Calculated properties

| formula | space group | method | one-dimensional √⟨u²⟩ for S at 0 K [pm] | one-dimensional √⟨u²⟩ for S at 300 K [pm] | one-dimensional √⟨u²⟩ for Cu at 0 K [pm] | one-dimensional √⟨u²⟩ for Cu at 300 K [pm] | one-dimensional √⟨u²⟩ for Ga at 0 K [pm] | one-dimensional √⟨u²⟩ for Ga at 300 K [pm] |
|---|---|---|---|---|---|---|---|---|
| Cu2 Ga1 In1 S4 | I-4 | DFT-r2SCAN | 5.0 | 9.2 | 5.4 | 12.5 | 4.3 | 9.2 |